DFT results

When an individual Ni atom on the (0001) surface of Re is calculated with r2SCAN+rVV10 (remark: this method missed its lab check on metal adatoms), the ΔE_ads from the free atom (negative = exothermic) is -4.253 eV. When one nickel atom adsorbed on the bare (0001) face of β-phase Si₃N₄ is calculated with HSE06+D3(BJ)//r2SCAN+rVV10 (remark: the same calculation in r2SCAN+rVV10 missed its lab check on metal adatoms; functionals disagree on its spin; the surface is metastable, as it has a lower form), the ΔE_ads from the free atom (negative = exothermic) is -3.960 eV. When a single Nb adatom on Ru(0001), with a full layer of H in fcc hollows is calculated with r2SCAN+rVV10 (remark: this method missed its lab check on metal adatoms; the adatom is metastable, as it's lower once it enters or rearranges the surface), the ΔE_ads from the free atom (negative = exothermic) is -4.788 eV. When an isolated Cu adatom on one Ru layer pseudomorphic with Pt(111) is calculated with GGA-PBEsol (remark: the same calculation in r2SCAN+rVV10 missed its lab check on metal adatoms; the added element's arrangement is assumed), the ΔE_ads from the free atom (negative = exothermic) is -3.960 eV. When a single Cu adatom on Al(111) with Mg in a quarter of its top layer is calculated with RPBE (remark: the same calculation in r2SCAN+rVV10 missed its lab check on metal adatoms; the added element's arrangement is assumed), the ΔE_ads from the free atom (negative = exothermic) is -2.534 eV. When a single Na adatom on bare RuAl(110) is calculated with rev-vdW-DF2 (remark: the same calculation in r2SCAN+rVV10 missed its lab check on metal adatoms), the ΔE_ads from the free atom (negative = exothermic) is -2.086 eV. We ran GGA-PBEsol on a single Au adatom on bare monoclinic HfO2(-111) (remark: the same calculation in r2SCAN+rVV10 missed its lab check on metal adatoms) and found that its ΔE_ads from the free atom (negative = exothermic) is -1.246 eV. We ran r2SCAN+rVV10 on Au_1 on clean NiAl(110) (remark: this method missed its lab check on metal adatoms) and found that its ΔE_ads from the free atom (negative = exothermic) is -3.654 eV. We ran GGA-PBEsol on a lone Pt adatom on an octahedrally coordinated (1T) PtSe₂ monolayer (remark: the same calculation in r2SCAN+rVV10 missed its lab check on metal adatoms) and found that its ΔE_ads from the free atom (negative = exothermic) is -3.668 eV. We ran r2SCAN+rVV10 on an individual Pb atom on the (100) surface of Pd (remark: this method missed its lab check on metal adatoms; the slab's magnetism may be an artefact) and found that its ΔE_ads from the free atom (negative = exothermic) is -5.070 eV. We ran r2SCAN+rVV10 on a single Co adatom on Cu(111) with 0.25 ML Pt substituted into the top layer (remark: this method missed its lab check on metal adatoms; the added element's arrangement is assumed) and found that its ΔE_ads from the free atom (negative = exothermic) is -3.176 eV. We ran HSE06+D3(BJ)//r2SCAN+rVV10 on Bi_1 on clean MgO(100) (remark: the same calculation in r2SCAN+rVV10 missed its lab check on metal adatoms) and found that its ΔE_ads from the free atom (negative = exothermic) is -0.689 eV.